Computed values

InPtMgCa in No. 38 | r²SCAN | elastic constant (C44) 33.1 GPa | elastic constant (C55) 29.4 GPa | elastic constant (C66) 54.6 GPa
Pd$_5$Si in No. 12 | r²SCAN | elastic constant (C11) 260 GPa | elastic constant (C12) 137 GPa | elastic constant (C13) 139 GPa | elastic constant (C22) 230 GPa | elastic constant (C23) 159 GPa | elastic constant (C33) 237 GPa
C14H9CuN6S in P-1 | r2SCAN+rVV10 | elastic constant (C24) -19.2 GPa | elastic constant (C25) -5.2 GPa | elastic constant (C26) 3.9 GPa | elastic constant (C34) -6.4 GPa | elastic constant (C35) -2.9 GPa | elastic constant (C36) 4.8 GPa
Ca2MgIn in Cmcm | r²SCAN | elastic constant (C11) 76.0 GPa | elastic constant (C12) 13.2 GPa | elastic constant (C13) 7.6 GPa | elastic constant (C22) 72.7 GPa | elastic constant (C23) 22.5 GPa | elastic constant (C33) 62.9 GPa
Fe$_2$ZrSiP in No. 107 | r²SCAN | elastic constant (C11) 305 GPa | elastic constant (C12) 76.8 GPa | elastic constant (C13) 64.3 GPa | elastic constant (C33) 268 GPa | elastic constant (C44) 116 GPa | elastic constant (C66) 139 GPa
BaTi2As2O in P4/mmm | r²SCAN | elastic constant (C11) 171 GPa | elastic constant (C12) 92.6 GPa | elastic constant (C13) 37.6 GPa | elastic constant (C33) 98.8 GPa | elastic constant (C44) 29.0 GPa | elastic constant (C66) 74.8 GPa
CuClF$_{10}$ in No. 14 | r2SCAN+rVV10 | elastic constant (C46) -1.8 GPa
C$_{28}$H$_{34}$N$_4$O$_2$ in No. 2 | r2SCAN+rVV10 | elastic constant (C11) 24.8 GPa | elastic constant (C12) 7.5 GPa | elastic constant (C13) 10.3 GPa | elastic constant (C22) 45.8 GPa | elastic constant (C23) 18.4 GPa | elastic constant (C33) 17.3 GPa
PdK$_4$P$_2$S$_8$ in No. 2 | r2SCAN+rVV10 | elastic constant (C24) -1.4 GPa | elastic constant (C25) 1.4 GPa | elastic constant (C26) -1.4 GPa | elastic constant (C34) -6.0 GPa | elastic constant (C35) 4.4 GPa | elastic constant (C36) 1.4 GPa
Ca2NiIrSn4 in Amm2 | r²SCAN | elastic constant (C11) 113 GPa | elastic constant (C12) 82.0 GPa | elastic constant (C13) 38.0 GPa | elastic constant (C22) 143 GPa | elastic constant (C23) 41.3 GPa | elastic constant (C33) 98.2 GPa
GaTiRu$_2$ in No. 123 | r²SCAN | elastic constant (C11) 392 GPa | elastic constant (C12) 140 GPa | elastic constant (C13) 157 GPa | elastic constant (C33) 378 GPa | elastic constant (C44) 84.6 GPa | elastic constant (C66) 121 GPa
Mo$_2$BaF$_8$ in No. 71 | r2SCAN+U | elastic constant (C11) 255 GPa | elastic constant (C12) 5.7 GPa | elastic constant (C13) 42.0 GPa | elastic constant (C22) 67.8 GPa | elastic constant (C23) 23.5 GPa | elastic constant (C33) 145 GPa
Mn$_5$SnP$_6$O$_{24}$ in No. 1 | r2SCAN+U | elastic constant (C44) 45.2 GPa | elastic constant (C55) 56.1 GPa | elastic constant (C66) 47.5 GPa | elastic constant (C14) 10.1 GPa | elastic constant (C15) 1.6 GPa | elastic constant (C16) -2.5 GPa
Ag$_6$Cu in No. 139 | r²SCAN | elastic constant (C11) 155 GPa | elastic constant (C12) 73.3 GPa | elastic constant (C13) 100 GPa | elastic constant (C33) 125 GPa | elastic constant (C44) 48.4 GPa | elastic constant (C66) 21.5 GPa
AsS$_2$ in No. 5 | r2SCAN+rVV10 | elastic constant (C46) -4.1 GPa
In$_2$Ir$_2$Ni$_4$C in No. 123 | r²SCAN | elastic constant (C11) 311 GPa | elastic constant (C12) 131 GPa | elastic constant (C13) 189 GPa | elastic constant (C33) 227 GPa | elastic constant (C44) 106 GPa | elastic constant (C66) 61.7 GPa